Calculated properties

gas-phase reaction Cu(hfac)(cod) → Cu(hfac) + cod, cod: 1,5-cyclooctadiene, hfac: hexafluoroacetylacetonate; a collision-limit estimate on r2SCAN-D4//PBE0-D3(BJ) with Lindemann falloff (remark: not checked against measurements); log10 of an upper bound on the rate constant in s⁻¹ (300 °C, in 100 Pa of N2) -0.3
splitting of a free NiHBr molecule into neutral NiBr and H fragments; PBE0-D3(BJ)//ωB97X-D3(BJ) (remark: not checked against measurements); bond dissociation energy at 0 K 2.31 eV
Ru (P6₃/mmc), manganese on the ruthenium sublattice at the γus configuration for (0001) slip by 1/3[11̄00]; PBEsol on r2SCAN geometries (remark: not checked against measurements; the reference site may not be converged; this method finds another magnetic state); segregation energy (on the site nearest the fault plane, negative if bound) -0.095 eV
hydroxylated monoclinic ZrO2(-111), with 4.5 bridging OH per nm², reaction O-H* + HfCl4 → O-HfCl3* + HCl at a full inhibitor layer of (dimethylamino)trimethylsilane (bound by SiMe3(NMe2) + H* → SiC3H9* + C2H7N; 3.0 per nm²), 1.33 nm² cell; r2SCAN+rVV10 (remark: not checked against measurements; the separated products may be too high); reaction energy (from the separated reactants to the separated products) 1.97 eV
clean Mo(110), reaction SiH2(NEt2)2 → C8H21N2Si* + H* (by C-H scission; SiH2(NEt2)2 = bis(diethylamino)silane) at a full inhibitor layer of butanethiol (bound by BuSH → C4H9S* + ½ H2; 5.9 per nm²), less one molecule per cell,, 1.54 nm² cell; optB88-vdW//r2SCAN+rVV10 (remark: not checked against measurements); reaction energy (from the separated reactants to the adsorbed products) 0.03 eV
clean (101̄0) surface of AlN, O atom (in C5H7O2; bonded to C, and to Al of the surface; O-C 1.41 Å, O-surface Al 1.76 Å) of reacted acetylacetone (enol) (split into C5H7O2 (on Al and N) and H (on N)), coverage 1.08 per nm²; r2SCAN on r2SCAN+rVV10 geometries (remark: other products may be lower); Bader charge of O (ground state) -1.39 e; Bader charge of O (with the core hole, counting its charge) -0.78 e; adsorbate's gain of Bader electrons with the core hole (which overstates the charge transfer) 0.26
dissociation of SiH₃Cl* into SiH₂Cl* and H* on the Si-terminated (112) surface of tetragonal MoSi₂ precovered with 16.9 Si/nm², 1.24 nm² cell; rev-vdW-DF2 (remark: the layer has a lower arrangement that the search missed; the surface itself rearranges; counts from the reactant's rearranged layer); Si-H distance in the transition state (breaking bond) 1.60 Å; magnitude of the transition state's imaginary frequency (rigid slab) 267 cm-1; net Bader charge on the adsorbate in the transition state -0.15 e; zero-point correction to the forward barrier -0.07 eV
missing oxygen atom in amorphous In-Ga oxide with an In-to-Ga atomic ratio of 2:1, mean over samples, Fermi level at the conduction band minimum, against ½O2; r²SCAN (remark: a learned potential made the glass; not checked against measurements); formation energy at the most stable site (charge +2) 1.32 eV; formation energy at the most stable site (charge 0) 2.62 eV